amorphous In-Ga-Zn oxide (In:Ga:Zn = 3:2:1), O atom (neighbours Ga at 1.89 Å (which has 3 O), Zn at 1.93 Å (4 O), In at 2.11 Å (5 O); 3.18 Å from the defect) at an O vacancy (charge 0; the missing O was bonded to 2 In, 1 Ga and 1 Zn; nearest metals Zn at 1.7 Å, Ga at 1.7 Å, In at 2.6 Å, In at 3.0 Å and In at 3.7 Å)
functional: LAK with a full core hole on r²SCAN geometries
remark: such values missed their lab check; a learned potential made the glass
E_onset(with defect) − E_onset(without defect) for the same atom's O K-edge absorption: -0.47 eV
shift in the center of gravity of the O K-edge absorption relative to the same atom without the defect: 0.09 eV

amorphous SiO2 on amorphous InGaZnO4, O atom (bonded to 1 H at 0.98 Å, 2 Zn at 2.04 to 2.06 Å and 1 In at 2.22 Å; bonded to the added H; 5.1 Å into the amorphous InGaZnO4 from the other interface) at an O vacancy with added 2 H (charge +4; 6.0 Å into the amorphous InGaZnO4 from the interface) in a stack
functional: PBEsol ΔSCF on HSE06 geometries
remark: atoms' shifts narrowly missed their lab check; one small model of the interface; includes a wider rearrangement of the stack; an unsure alignment; the passivant doesn't stay bonded at the defect
oxygen 1s binding energy minus its average over the interior of the amorphous InGaZnO4 lacking the defect: 1.56 eV
initial-state contribution to the O 1s core-level shift relative to the mean line position inside defect-free amorphous InGaZnO4: 0.99 eV
final-state contribution to the O 1s core-level shift relative to the mean line inside defect-free amorphous InGaZnO4: 0.57 eV

Al(CH3CH(CH2)CH3)Cp adsorbed on Al/Ru-terminated RuAl(110)
functional: rev-vdW-DF2
remark: an adsorbate's ring lies on the surface, and has nearly left its metal; some starts fell apart, so it may be short-lived
closest Al(ads)–Ru(surf) contact: 2.52 angstrom
shortest Al_ads–Al_surf distance: 2.61 angstrom
closest C(ads)–Al(surf) contact: 2.25 angstrom
closest C(ads)–Ru(surf) contact: 2.23 angstrom
longest Al–C bond in the adsorbed species: 2.23 angstrom
longest C–C bond in the adsorbed species: 1.54 angstrom

zinc-blende indium monophosphide, point defect Rh_In, overall spin moment 2 μB when the defect charge is 0, 3 μB when it is -1
functional: r2SCAN
remark: the spin is unsure; such values missed their lab check
emission FWHM at 0 K for electron capture in charge state 0: 0.13 eV
emission FWHM at 0 K for hole capture in charge state -1: 0.12 eV

Mn diffusion along the Σ17 (410)[001] symmetric tilt grain boundary in fcc Cu
functional: RPBE
remark: the same calculation in r2SCAN missed its lab check; may depend on the cell's width
activation enthalpy of diffusion in the [001] direction, including any defect formation enthalpy: 1.00 eV
activation energy difference relative to bulk diffusion, along the easiest direction: -0.65 eV
effective boundary activation energy with segregation, Q_gb + E_seg, minus the bulk activation energy (lowest-Q direction): -1.03 eV

GaN(0001) with Cl:Ga(top) = 3:4, ligand transfer Cl* + Al(CH3)3 → CH3* + AlCl(CH3)2, which hands CH3 to a top Ga atom (originally bonded to 3 N and 2 Cl), lateral cell area of 1.05 nm²
functional: r²SCAN+rVV10
remark: the polar slab has an unscreened field; the saddle may be that of another motion
zero-point energy correction to the activation barrier, measured from the initial state of the path: 0.04 eV
zero-point correction to the apparent activation barrier, measured from the separated reactants: 0.05 eV

gaseous IrF6, name: iridium hexafluoride
functional: binary-encounter-Bethe (BEB) theory on G0W0 levels//ωB97X-D3(BJ)
remark: not checked against measurements
Maxwellian-averaged ionization rate coefficient at an electron temperature of 2 eV: 2.5e-17 m³/s
Maxwellian-averaged ionization rate coefficient at an electron temperature of 3 eV: 4.5e-16 m³/s
Maxwellian-averaged ionization rate coefficient at an electron temperature of 5 eV: 5.5e-15 m³/s
Maxwellian-averaged ionization rate coefficient at an electron temperature of 10 eV: 4.6e-14 m³/s

non-crystalline In–Ga–Zn oxide with [In]:[Ga]:[Zn] = 1:4:1, O atom (neighbours Ga at 1.83 Å (which has 4 O), Ga at 1.90 Å (4 O), Zn at 2.00 Å (4 O); 2.4 Å from the defect) at an O vacancy (charge +2; the missing O was bonded to 2 Ga and 1 Zn; nearest metals Ga at 2.3 Å, Zn at 2.4 Å, Ga at 2.6 Å, Ga at 3.5 Å and Ga at 3.6 Å)
functional: r²SCAN ΔSCF
remark: not checked against measurements; a learned potential made the glass; without the cell's charged background, about 0.2 eV higher per unit of positive charge
O 1s BE shift vs. mean O BE of the defect-free film: 0.65 eV

Pd substituting for one Rh atom at a depth of 3.7 Å in Rh(100)
functional: BEEF-vdW on rescaled rev-vdW-DF2 geometries
remark: the same calculation in rev-vdW-DF2 missed its lab check on pure metals
E_f(Pd_Rh) with respect to solid Pd and Rh: 0.30 eV

β-Si3N4(10-10) (4.5 NH2/nm², 4.5 NH/nm²) after Cl substitution of 4.5 NH2/nm², reaction NH2(surface) + HCl(g) → Cl(surface) + NH3(g), lateral cell area of 1.32 nm²
functional: r²SCAN+rVV10
remark: not checked against measurements
mean reaction energy between zero coverage and this coverage: -0.19 eV
avg. reaction energy, initial coverage 3.0 nm⁻², final coverage as stated: -0.10 eV

monoclinic hafnium(IV) oxide in P2_1/c, nearest-neighbor Li_i–Lu_Hf pair, global-minimum configuration found for each charge state
functional: HSE06
remark: not checked against measurements
formation energy change ΔE_form of the defect in charge state 0 for a -1.5% hydrostatic change in cell volume: 136 meV
formation energy change ΔE_form of the defect in charge state 0 for a +1.5% hydrostatic change in cell volume: -141 meV
ΔE_form (-2% biaxial strain, (001) plane, q = 0): 280 meV
ΔE_form (+2% biaxial strain, (001) plane, q = 0): -278 meV
change in defect formation energy at -1% strain under uniaxial stress along [100], charge state 0: 65 meV
change in defect formation energy at +1% strain under uniaxial stress along [100], charge state 0: -69 meV

insertion channel of the gas-phase SiF2 + RhH(CO)4 reaction leading to Rh(SiHF2)(CO)4
functional: ωB97X-D3(BJ)
product Rh-H distance for the bond that was broken: 3.27 angstrom
BO_Mayer(Rh–H) of the broken bond in the product: 0.03
new Rh–Si bond length in the product: 2.34 angstrom
Mayer bond index for the Rh-Si bond formed in the product: 0.84
new Si–H bond length in the product: 1.48 angstrom
Mayer bond index for the Si-H bond formed in the product: 0.93